Simulation summary

vdW-DF2 run on ReO3Me adsorbed on bare Cu(111), coverage 1.14 × 10¹⁴ cm⁻², molecular state finished: shortest O-Cu bond length between adsorbate and surface = 2.08 angstrom